Computed values

Task: estimate the transition-state theory on HSE06-D3(BJ)//r2SCAN+rVV10 with a ωB97M-V cluster correction result for the etch step (*N)2(*NH)SiH + HF(g) + NH3(g) → (*N)(*NH)SiHF + *NH + NH3(g) (HF breaking the Si-N back bond (to *N), with NH3 as the proton's relay) on β-Si3N4(0001) with 6.0 Si-H and 6.0 NH per nm² (1.50 nm² cell) (remark: r2SCAN+rVV10 missed its lab check on barriers).
Answer: base-10 logarithm of the first-order rate constant in s⁻¹ for reaction of the adsorbed reactant at 25 °C -8.3, base-10 logarithm of the first-order rate constant in s⁻¹ for reaction of the adsorbed reactant at 250 °C -0.1 and base-10 logarithm of the first-order rate constant in s⁻¹ for reaction of the adsorbed reactant at 600 °C 4.2

Task: estimate the transition-state theory on RPBE//r2SCAN+rVV10 result for the reaction O-GaEt(OH)* + H2O → O-Ga(OH)2* + C2H6 (co-reactant's ligand exchange; following O-H* + GaEt3 → O-GaEt2* + C2H6 and then O-GaEt2* + H2O → O-GaEt(OH)* + C2H6; the grafted Ga is bonded to one O and one OH of the surface) on α-cristobalite SiO2(101) with 4.9 single silanols per nm² (1.63 nm² cell) (remark: r2SCAN+rVV10 missed its lab check on barriers; a higher saddle may lie on the way).
Answer: log10 of the first-order rate constant in s⁻¹ for barrier crossing from the adsorbed state at 400 °C -0.6